First-principles data

| Compound | Space group | Theory | Remark | Alloy formation enthalpy from the Pmm2 parent compounds In5As3SO2 and In5P3SO2 [meV atom⁻¹] |
|---|---|---|---|---|
| In5As2PSO2 | Pmm2 | DFT (LDA) | doubtful: the cell and its end members may not have kept one structure | 2.131 |
| AsIn5O2P2S | Pmm2, no. 25 | MACE-MPA-0+D3(BJ) (machine-learned potential) | doubtful: the cell and its end members may not have kept one structure | -2.087 |